Simulation summary

At the r²SCAN+D3(BJ) level, V2NbC3 in P-3m1 shows a mean atomic volume of 9.6 Å^3/atom.